Simulation summary

GGA-PBEsol gives wurtzite AlN alloyed with Sc at 25% of the cation sites (film orientation (0001), -1% biaxial strain, Al$_{36}$Sc$_{12}$N$_{48}$ simulation cell, one quasi-random structure) (remark: not checked against measurements) a lattice constant a of 3.194 Å and a unit-cell edge c of 5.045 Å.

r²SCAN+rVV10 predicts that tetragonal-phase (P4mm) KNbO$_{3}$(001) with SrO-terminated SrRuO$_{3}$(001) top and bottom contacts shorted together (monodomain ferroelectric of 17 cation planes with NbO$_{2}$ terminations, cubic-perovskite-type SrRuO$_{3}$ epitaxially strained to it, atomically sharp interfaces) (remark: not checked against measurements) has a lower principal misfit strain in the electrode fitted to the film (+ tensile, − compressive) of 1.3 % and a major principal strain imposed on the electrode to fit the film (positive in tension) of 1.3 %.

CCSD(T)//PBE0-D3(BJ) predicts that the gas-phase reaction Ti(NMe2)3(OEt) → Ti(NMe2)3 + OEt (remark: not checked against measurements) has a bond dissociation enthalpy (BDE) at 298 K of 459.7 kJ/mol.

LAK with a full core hole on r²SCAN geometries predicts that an O atom (neighbours In at 2.07 Å (which has 6 O), In at 2.23 Å (6 O), In at 2.34 Å (6 O), In at 2.60 Å (6 O)) in amorphous InGaO_x (In/Ga = 3/1) (melt-quench model no. 2, without defects, 1 eV smearing, energy calibration from the experimental ZnO peak position) (remark: such values missed their lab check; a learned potential made the glass) has an onset energy of the oxygen K-edge NEXAFS spectrum at the 0.25 Mb level of 530.71 eV, a spectral centroid E$_{c}$ of the oxygen K-edge absorption in the range 528 to 548 eV of 537.83 eV, an energy position of peak 1 of 2 in the O K-edge X-ray absorption near-edge structure of 532.2 eV and a photon energy of O K-edge absorption peak 2 of 2 of 538.0 eV.

HSE06 on r²SCAN geometries predicts that an O atom (bonded to 3 Ga; 2.91 Å from the defect) at an O vacancy (charge +2; the missing O was bonded to 3 Ga; nearest metals Ga at 2.1 Å, Ga at 2.6 Å, Ga at 2.7 Å, Ga at 3.1 Å and Ga at 3.4 Å) in amorphous InGaO_x (In/Ga = 1/5) (remark: such values missed their lab check; a learned potential made the glass; includes a lasting rearrangement of the glass) has a ¹⁷O quadrupole coupling constant (C_Q) of 6.87 MHz.

HSE06 on r²SCAN+rVV10 geometries predicts that wurtzite GaN with Ca on 25% of the cation sites and Hf on 25% of the cation sites (stress-free, one quasi-random Ga24Ca12Hf12N48 cell) (remark: this method missed its lab check) has a computed band-gap energy (counting any defect levels) of 2.46 eV.

DD-r²SCAN predicts that Re on Si's site in β-Si3N4 in P63/m (in its lowest form at each charge) (remark: not checked against measurements) has a trap level E$_{t}$ − E$_{v}$ (+/0) of 2.75 eV, a pressure dependence of the (+1/0) level above E$_{V}$, d(E$_{T}$ − E$_{V}$)/dP of 4 meV/GPa and a linear pressure coefficient of E$_{CBM}$ − ε(+1/0) of 10 meV/GPa.

PBEsol on r²SCAN geometries predicts that the (10$\bar{1}$0) IDB* in CdS (cadmium(II) sulfide) in P6$_{3}$mc (ε$_{zz}$ = −3% (z ∥ plane normal), enthalpy at the corresponding fixed σ$_{zz}$) (remark: not checked against measurements) has a planar fault energy of 131 mJ/m².

r²SCAN-D4//ωB97X-D3(BJ) gives the gas-phase dissociative ionization e⁻ + AlCl3(NCMe) → AlCl2(NCMe) + Cl⁺ + 2 e⁻ (NCMe: acetonitrile) (remark: not checked against measurements) a thermodynamic threshold (T = 0 K) of 18.22 eV.

LAK on r²SCAN geometries gives a Zn atom (bonded to 4 O; 2.57 Å from the defect) at an O vacancy holding two H (charge +2; as one H on metal and a hydroxyl; the missing O was bonded to 2 In and 2 Zn; nearest metals Zn at 2.0 Å, In at 2.1 Å, In at 2.6 Å, Zn at 3.0 Å and Zn at 3.0 Å) in amorphous InZnO_x (In/Zn = 1/2) (remark: such values missed their lab check; a learned potential made the glass) a C_Q(⁶⁷Zn) of 14.1 MHz.

PBEsol on r²SCAN+rVV10 geometries predicts that an unsupported 6-cation-layer (010) slab cleaved from ferroelectric o-HfO$_{2}$ (Pca21) (c as the polar axis, 2 surface oxygen exchanged one-for-one for NH on each side per 26 Å² cell) (remark: not checked against measurements) has a surface energy γ (mean of both faces, relative to the crystal and free NH3 and H2O at 0 K) of 2.98 J/m^2, a total energy referenced to the monoclinic (P21/c) bulk crystal and isolated NH$_{3}$ and H$_{2}$O at T = 0 K of 876.1 meV per cation, a bulk energy of the parent phase with respect to monoclinic P21/c bulk of 60.0 meV per cation and a surface functionalization energy per O replaced by NH (from the bare film, reactant NH$_{3}$, byproduct H$_{2}$O, negative if downhill) of 0.875 eV.

r2SCAN meta-GGA gives La/Ta-codoped Hf$_{0.5}$Zr$_{0.5}$O$_{2}$ in the antipolar Pbca phase, 12.5 cation% La and 12.5 cation% Ta (zero external stress, random alloy modelled by one Hf$_{12}$Zr$_{12}$La$_{4}$Ta$_{4}$O$_{64}$ SQS) (remark: not checked against measurements) a shortest pseudocubic lattice parameter of 5.095 Å, an intermediate-length cell edge in the pseudocubic setting of 5.150 Å and a longest pseudocubic lattice parameter of 5.288 Å.

r²SCAN+rVV10 gives a short-circuited Mo(110)/wurtzite Al$_{0.67}$Sc$_{0.33}$N(0001)/Mo(110) capacitor (8 cation planes thick, ordered alloy with zigzag chains of the rarer cation, bcc Mo strained to fit the film, abrupt single-domain model, with 2/3 N added for each outermost cation at its top interface, polarized away from the top interface, at the interface that the polarization points away from) (remark: not checked against measurements; an electrode reconstructed) an interfacial separation (outermost film cations to first electrode plane) of 2.93 Å, a buckling of the first electrode layer of 1.31 Å, a total Bader charge in the interface-side half of the electrode slab of 11.88 e/nm², an average Bader charge of the film's outermost N atoms of -1.72 e and a maximum protrusion of film nitrogen beyond the film's outermost cations of 3.78 Å.

r²SCAN+rVV10 predicts that the reaction [C6H6N]* + Ru(PhEt)(Et-chd) → [C6H6N]Ru(PhEt)* + Et-chd (Ru(PhEt)(Et-chd) = (1-ethyl-1,4-cyclohexadiene)(ethylbenzene)ruthenium) at a full inhibitor layer of aniline (bound by aniline → C6H6N* + ½ H2; 4.5 per nm²) on pristine (100) surface of TiN (lateral cell area: 1.78 nm²) (remark: not checked against measurements; from a constrained structure, not a true saddle; its electronic state is in doubt) has a transition-state energy referenced to the reactants at infinite separation of 5.67 eV and an energy barrier with respect to the adsorbed state of 6.27 eV.

rev-vdW-DF2//r²SCAN+rVV10 predicts that the etch reaction GaF3(s) + 2 CH3OH(g) → GaF(OCH3)2(g) + 2 HF(g) of bulk GaF3 in R-3c (remark: only r2SCAN+rVV10 has a lab check's verdict) has an overall reaction energy, normalised to the number of atoms removed of 2.63 eV.

LAK on r²SCAN geometries gives an O atom (bonded to 3 In at 2.05 to 2.11 Å) in a-InGaZnO$_{4}$ (low density, 5.53 g/cc) (pristine, quenched model 3) (remark: such values missed their lab check; a learned potential made the glass) a ¹⁷O quadrupole coupling constant (C_Q) of 4.54 MHz.

optB88-vdW//r²SCAN+rVV10 gives the reaction RuO4 → RuO3* + O* at a full inhibitor layer of pivalic acid (bound by tBuCOOH → C5H9O2* + ½ H2; 3.8 per nm²) on bare Ru(0001) (1.57 nm² cell) (remark: not checked against measurements; from a constrained structure, not a true saddle; its electronic state is in doubt; the inhibitors move aside, over an unknown barrier) a transition-state energy referenced to the reactants at infinite separation of -4.14 eV, an energy barrier with respect to the adsorbed state of 0.03 eV and a shift of the transition-state energy by the inhibitor, inhibited less uninhibited surface, each at its best site of 0.42 eV.

HSE06 on r²SCAN geometries gives a Ga atom (neighbours O at 1.86, 1.87, 2.00 and 2.09 Å; nearest metal Ga at 3.01 Å; 1.81 Å from the defect) with the most spin in its sphere at an O vacancy (charge +1; the missing O was bonded to 3 Ga; nearest metals Ga at 1.8 Å, Ga at 2.0 Å, Ga at 2.2 Å, Ga at 3.1 Å and Zn at 3.1 Å) in In-Ga-Zn oxide (amorphous, 1:4:1 metal atomic ratio) (remark: a learned potential made the glass; it may ionize in a larger cell; this form is never the stable one in HSE06) a s-like net spin within the atom's PAW radius of 0.123 electrons, a p-orbital spin population in the atom's PAW sphere of 0.081 electrons and an atomic d spin population ρ$_{d}$ within the PAW radius of 0.006 electrons.

GGA-PBEsol predicts that germanium atoms randomly occupying silicon lattice sites in CoSi$_{2}$ (cobalt disilicide) in Fm$\bar{3}$m (concentration 9% on the silicon sublattice, 5.8 per 100 sites overall) has a density of 5.37 g/cm3 and a (V − V$_{perfect}$)/V$_{perfect}$ at equal number of lattice sites (uncertainty ≥ 0.5 pp) of 1.2 %.

harmonic transition-state theory on optB88-vdW//rev-vdW-DF2 gives the elementary step CH$_{3}$CH(CH$_{3}$)NCHCH$_{3}$* → CH$_{3}$CH(CH$_{3}$)NCCH$_{3}$* + H* at the Al/Ni-terminated (110) surface of NiAl (remark: the same calculation in rev-vdW-DF2 missed its lab check on barriers) a log10 of the forward rate constant in s⁻¹ at 200 °C of 5.5, a log10 of the forward rate constant in s⁻¹ at 300 °C of 6.6, a log10 of the forward rate constant in s⁻¹ at 400 °C of 7.3, a log₁₀(k_−1/s⁻¹), reverse step, per site with θ = 1 for each reacting adsorbate, T = 300 °C of 5.1 and a log10 of the reactive uptake coefficient per gas-surface collision at T = 300 °C of -1.8.

HISS gives host Hf-O bond close to the interface of an amorphous HfO$_{2}$ film on amorphous InGa$_{3}$Zn$_{2}$O$_{8}$ (3.0 Å into the amorphous HfO2 from interface 1, total charge 0, reaction: Hf-O + H2 → Hf-H + H-O) (remark: one path at one site in one model; not checked against measurements) an E$_{TS}$ − E(site⁰) − E(H$_{2}$, gas) of 1.72 eV.

r2SCAN meta-GGA gives an isolated Cu atom dissolved in bond-switching-generated amorphous SiO$_{2}$ of standard density (charge state +1, averaged over the lowest-energy site in each cell) (remark: this method missed its lab check; the glass is a bond-switching model) a separation of the copper atom from its closest neighbor of 1.92 Å.

rev-vdW-DF2 predicts that a parallel InSe homobilayer undergoing a sliding-induced stacking transition from AbbA BccB to AbbA CaaC (P$_{⊥}$ = 8 GPa, sites bottom → top, anions uppercase) (remark: not checked against measurements; sensitive to the choice of valence shells) has a shear-type domain boundary energy (Frenkel-Kontorova) of 1.377 eV/nm, a tensile domain wall energy (Frenkel-Kontorova model) of 2.274 eV/nm and a tensile domain wall width (Frenkel-Kontorova model) of 2.31 nm.

rev-vdW-DF2 gives *MoBr$_{4}$ → *MoBr$_{3}$ + *Br over Mo(110) (remark: this method missed its lab check; the path may rise further; it probably has a faster way to split; only an estimate, as no saddle converged; a reactant or product has no intact minimum; further bonds break past the saddle) an E$_{a}$ from the adsorbed reactant of 0.00 eV and a transition-state level on the energy profile, with the gas-phase reactant as zero of -6.38 eV.

RPBE//rev-vdW-DF2 predicts that the (310) surface of CuAl2 in I4/mcm (outer planes as cut: Al/Al/Al/Al at depths of 0.0/0.1/1.3/1.4 Å, axes: 6.0 × 6.0 × 4.9 Å) (remark: not checked against measurements) has a work function φ of 3.86 eV.

spin-polarized r²SCAN+rVV10 on geometries relaxed without spin predicts that tetragonal-phase (P4mm) BaTiO$_{3}$(001) with IrO$_{2}$-terminated SrIrO$_{3}$(001) top and bottom contacts shorted together (monodomain ferroelectric of 17 cation planes with BaO terminations, cubic-perovskite-type SrIrO$_{3}$ epitaxially strained to it, atomically sharp interfaces) (remark: the same calculation in HSE06 missed its lab check; a band edge is near the Fermi level in r2SCAN+rVV10, so carriers may spill into the film) has an electron barrier height for polarization directed away from the interface of 0.89 eV, an n-type Schottky barrier with polarisation pointing towards the interface of 0.16 eV, a hole Schottky barrier height with polarization pointing away from the interface of 1.31 eV and a φ$_{Bp}$ at the interface where P points from the film into the electrode of 2.04 eV.

PBEsol (partly with r²SCAN force constants) + T-matrix and Boltzmann transport predicts that Ga-site Na (Na$_\text{Ga}$) in wurtzite gallium(III) nitride (q = -2, defect density 1×10²⁰ cm⁻³, without phonon-carrier scattering, orientational average) (remark: the same calculation in r2SCAN missed its lab check on dopants that give free carriers; the defect's scattering is probably a little low) has a lattice thermal conductivity κ$_{L}$ at 200 K of 184 W/(m K), a lattice thermal conductivity κ$_{L}$ at 400 K of 99.1 W/(m K) and a lattice thermal conductivity κ$_{L}$ at 600 K of 69.2 W/(m K).

PBEsol ΔSCF on r²SCAN geometries predicts that As on Ga's site in beta-Ga2O3 in C2/m (charge +2, on the Ga site with 4 O at 1.84 to 1.87 Å, atom: O with 1 As at 1.71 Å and 2 Ga at 1.93 to 2.13 Å, 1.7 Å from the defect) (remark: such values missed their lab check) has an O 1s core-level shift relative to the same site in the perfect crystal of 2.01 eV and an O 1s core-level shift with respect to the site-averaged pristine bulk value of 2.12 eV.

r²SCAN+rVV10 gives the etch step (*O)SiF3 + HF(g) → *OH + SiF4(g) (HF breaking the last Si-O back bond; once the site has reacted with 1 HF) on amorphous SiO2 with 4.1 F per nm² (at the Si that starts bonded to F at 1.56, F at 1.57, F at 1.57 and O at 1.61 Å, whose 1.61 Å bond breaks, 1.45 nm² cell) (remark: one patch of a glass that a learned potential made; one site of one small amorphous model; the surface is metastable, as it has a lower form) a d(O–H) of the new bond in the product of 0.97 Å.

optB88-vdW//PBE0-D3(BJ) predicts that the gas-phase reaction Al(Me-amd)I2 → Al(CH3)I2 + CH3NCNCH3 (Me-amd: N,N'-dimethylacetamidinate) (remark: not checked against measurements) has a reaction enthalpy Δ$_{r}$H at T = 298 K of 258.6 kJ/mol.

r²SCAN ΔSCF on r²SCAN+rVV10 geometries predicts that a C atom (bonded to O and 2 C, and to Rh of the surface; C-O 1.40 Å, C-C 1.44 to 1.51 Å, C-surface Rh 2.08 Å) of intact adsorbed hexafluoroacetylacetone (enol) on bare (111)-oriented rhodium surface (adsorbed at an areal density of 1.01/nm²) (remark: not checked against measurements) has a core-level C 1s binding-energy shift (relative to C bonded to O and 2 C in gaseous Hhfac, 1.31, 1.36 and 1.52 Å from its heavy neighbours, after adding the adsorbate-free surface's work function) of -3.25 eV, an initial-state part of the C 1s shift (relative to C bonded to O and 2 C in gaseous Hhfac, 1.31, 1.36 and 1.52 Å from its heavy neighbours, after adding the adsorbate-free surface's work function) of -0.31 eV and a final-state (screening) part of the C 1s shift (relative to C bonded to O and 2 C in gaseous Hhfac, 1.31, 1.36 and 1.52 Å from its heavy neighbours, after adding the adsorbate-free surface's work function) of -2.94 eV.

HSE06 hybrid DFT predicts that wurtzite AlN with Li on 4.17% of the cation sites and V on 4.17% of the cation sites (stress-free, one quasi-random Al44Li2V2N48 cell) (remark: this method missed its lab check) has a computed band-gap energy (counting any defect levels) of 2.39 eV.